Simulation summary

Compound  Symmetry  System  Functional  Remark  Calculated bandgap [eV]  expt.
Sn3SiO8  C2/m  -  HSE06@PBE  -  3.21  -
magnesium mercury sulfide MgHgS₂  P4̄m2  biaxially strained by -3.6% in the (001) plane, cell otherwise fixed  r2SCAN meta-GGA  -  1.60  -
1T-SnS₂  -  (0001) in-plane biaxial strain of -0.8%  PBE+D3(BJ)  -  1.31  unstrained SnS2 (P-3m1): band gap 2.2 eV (298 K, direct)
Ga8P7As  F-43m  -  GGA-PBE  -  1.34  -
Ba2CaWSe6  I4/m  -  r2SCAN meta-GGA  doubtful: so small a gap may close between the k-points  0.03  -
zinc-blende HfC  -  ε = +3% along [001], all other strain components zero  HSE06@PBE  -  1.00  -
lutetium gallium oxide LuGa₃O₆  Cm  -  GGA-PBEsol  -  2.10  -
rock-salt BaTe  Fm3̄m  -  GW (G₀W₀@LDA)  -  2.48  -
W-Cr-Fe compound W₃CrFe₈  P3m1  -  r2SCAN meta-GGA  -  0.00  -
α-quartz-type BeF₂  -  biaxially strained by +1.5% in the (0001) plane, cell otherwise fixed  DFT-LDA  -  8.06  -
Sn-Bi compound SnBi  Cmce  -0.75% uniaxial deformation along [010]  RPBE  -  0.00  -
Zr₃SiGe₂O₁₂  P2  -  GGA-PBEsol  -  4.46  -